Calculated properties

formula  case  functional  remark  result
a shorted capacitor of polar (Pca21) ZrO2 (111) between Cu(111) electrodes  6 cation planes thick, fcc Cu strained to fit the film, abrupt single-domain model, polarization counted from cubic fluorite  RPBE on r²SCAN+rVV10 geometries  the same calculation in HSE06 missed its lab check; the electrode is strained by up to 5.3%  conduction-band offset from the electrode Fermi level (P away from the interface) 1.30 eV; φBn at the interface where P points from the film into the electrode 1.18 eV; φBp at the interface where P points from the electrode into the film 2.63 eV; hole injection barrier at the electrode to which the polarization points 2.76 eV
SiHF* ⟶ SiH* + F* at the Si-terminated (011) facet of RhSi (MnP structure type, lattice constants b < a < c)  -  optB88-vdW//rev-vdW-DF2  not checked against measurements  reaction energy for separately adsorbed reactants and products -0.01 eV
H-terminated Si(100)-(2×1) with one H per dimer atom  reaction Si-H* + SiMe3(NMe2) → Si-NMe2* + SiHMe3 (ligand's swap with surface hydrogen), periodic surface cell, 1.18 nm²  ωB97M-V//r²SCAN+rVV10 with a CCSD(T) cluster correction  not checked against measurements  binding energy before reaction (negative if bound) -0.51 eV; energy change on going from the separated reactants to the separated products -0.05 eV; reaction energy to the adsorbed product state, referenced to the separated reactants, before desorption -0.41 eV; desorption energy of the gas-phase product 0.36 eV
polar orthorhombic (Pca21) HfO2  (101) film at 0% in-plane biaxial strain, single-domain switching, cross-plane oxygen motion through Pbcm  r²SCAN+rVV10  -  transition-state cell volume normalised by the number of cation sites 32.58 Å^3; theoretical bandgap (at the transition state) 4.90 eV
gas-phase dissociative ionization e⁻ + Zr(NMe2)3 → Zr(NMe2)2 + NMe2⁺ + 2 e⁻  -  r²SCAN-D4//ωB97X-D3(BJ)  not checked against measurements; a ground state's spin is unsure; the ion is taken intact, though it has a lower isomer  0 K thermochemical threshold energy 12.32 eV
zinc blende Si0.5Ge0.5  H interstitial, ordered-alloy cell, N↑ − N↓ equivalent to 1 μB with defect charge 0 and 0 μB with defect charge -1  DD-r²SCAN  one charge is never the lowest (negative U); such values missed their lab check  free-to-bound emission linewidth at 0 K (electron capture in charge state 0) 0.11 eV
reaction CoCp(CO)2* → Co(CO)2* + (Cp)* on Si-terminated CoSi2(111)  -  harmonic transition-state theory on RPBE//rev-vdW-DF2  DFT didn't follow the whole path  log10 k_fwd (s⁻¹) at 200 °C 5.4; log10 k_fwd (s⁻¹) at 300 °C 6.7; log10 k_fwd (s⁻¹) at 400 °C 7.7; common logarithm of the rate constant of the back reaction in s⁻¹ per site, at 300 °C and unit coverages -1.0; log₁₀ of the surface reaction probability per collision from the gas phase at 300 °C -12.6
glassy Hf2Si2O5N2  reaction Si-O + H2O → Si-OH + H-O of one molecule with one Si-O bond, at one 1.62 Å bond selected for low transition-state and product energies, attacked Si coordinated by 3 O and 1 N, leaving O by 2 Si, Si–O–Si angle 132°  transition-state theory on r²SCAN+rVV10  not checked against measurements; a learned potential made the glass; other bonds change too; includes the molecule's move from another atom, where it may react more easily; rough, as the saddle's unstable mode wasn't resolved; no tunnelling or back reaction  log10 of the frequency factor in s⁻¹ at 25 °C, zero-point term included 13.3; log10 of the frequency factor in s⁻¹ at 400 °C, zero-point term included 13.1; log10 of the frequency factor in s⁻¹ at 900 °C, zero-point term included 13.0